glassy InGaZnO4, Ga atom (bonded to 4 O at 1.83 to 1.86 Å) (the lower in coupling of 2 such), defect-free, quenched sample 8; HSE06 on r²SCAN geometries (remark: such values missed their lab check; a learned potential made the glass); C_Q(⁷¹Ga): 12.4 MHz